Simulation summary

## triclinic Ag4Ir3Re(SO4)8 [P-1, No. 2]
DFT (r2SCAN) results
density ρ: 5.36 g/cm3
ΔE vs. competing phases: 45 meV per atom
atomisation energy per atom: 4.32 eV per atom

## IrTaO4 [I41md]
r2SCAN+rVV10 results
density ρ: 10.73 g/cm3
ΔE vs. competing phases: 96 meV per atom
atomisation energy per atom: 6.66 eV per atom

## orthorhombic TlY3Te2 [Immm, No. 71]
r2SCAN+rVV10 results
density ρ: 6.86 g/cm3
ΔE vs. competing phases: -4 meV per atom
atomisation energy per atom: 4.66 eV per atom
total density of states (TDOS) at E_F: 0.24 per eV per atom

## tetragonal Cu2GaBSe4 [I-4, No. 82]
DFT (r2SCAN) results
density ρ: 5.63 g/cm3
ΔE vs. competing phases: 36 meV per atom
atomisation energy per atom: 3.74 eV per atom

## rhombohedral Ba7Al10 [R-3m, No. 166]
DFT (r2SCAN) results
density ρ: 3.91 g/cm3
ΔE vs. competing phases: -8 meV per atom
atomisation energy per atom: 3.25 eV per atom
total density of states (TDOS) at E_F: 0.30 per eV per atom

## orthorhombic Na2ZnS2 [Ibam, No. 72]
DFT (r2SCAN) results
density ρ: 2.80 g/cm3
ΔE vs. competing phases: 10 meV per atom
atomisation energy per atom: 3.08 eV per atom

## triclinic Ag16Hg8Ge7IrO32 [P1, No. 1]
DFT (r2SCAN) results
density ρ: 7.85 g/cm3
ΔE vs. competing phases: 94 meV per atom
atomisation energy per atom: 3.45 eV per atom
total density of states (TDOS) at E_F: 0.05 per eV per atom

## cubic Hg3CdTe4 [P-43m, No. 215]
r2SCAN+rVV10 results
density ρ: 7.31 g/cm3
ΔE vs. competing phases: 4 meV per atom
atomisation energy per atom: 1.92 eV per atom
total density of states (TDOS) at E_F: 0.00 per eV per atom